| formula | space group | case | theory | remark | result |
|---|---|---|---|---|---|
| monoclinic hafnium dioxide | P2₁/c | interstitial hydrogen atom next to an interstitial hydrogen atom, net spin 1 μB at charge +1 and 0 μB at charge 0, in a metastable form at charge 0 | HSE06 | one charge is never the lowest (negative U); a lower electronic state was found; the host also self-traps holes; such energies were too low in their lab check | vertical emission energy for radiative capture of a hole by the defect in charge state 0 4.70 eV |
| elemental silicon | - | nickel at a substitutional site, net spin 0 μB at charge 0 and 1 μB at charge -1 | r2SCAN | the spin is unsure; such energies were too low in their lab check | vertical PL energy, conduction band electron captured by the defect at q = 0 0.18 eV; vertical photoionization energy for electron emission from charge state -1 0.40 eV; vertical emission energy for radiative capture of a hole by the defect in charge state -1 0.37 eV; E_opt (vertical), hole photoionization to the valence band from charge 0 0.59 eV |
| β-trisilicon tetranitride | - | interstitial hydrogen atom next to carbon incorporated on the silicon sublattice, net spin 1 μB at charge 0 and 0 μB at charge -1, in a metastable form at charge 0 | HISS | it has rearranged away from the named sites; one charge is never the lowest (negative U); such values missed their lab check | vertical PL energy, conduction band electron captured by the defect at q = 0 3.28 eV; vertical photoionization energy for electron emission from charge state -1 5.31 eV; vertical emission energy for radiative capture of a hole by the defect in charge state -1 1.32 eV; E_opt (vertical), hole photoionization to the valence band from charge 0 3.35 eV |